Computed values

* m-HfO₂, Al–Zr complex (Al_{Hf}–Zr_{Hf}), charge 0, spin 1/2, about C1 symmetry, nucleus: O with 1 Al at 2.12 Å and 2 Hf at 2.29 Å, with the most spin: r²SCAN on HSE06 geometries (remark: a lower, rearranged state exists) electric quadrupole interaction constant eQV_zz/h of O-17 -12.7 MHz, spin density integrated over the atom's Voronoi cell 0.783 electrons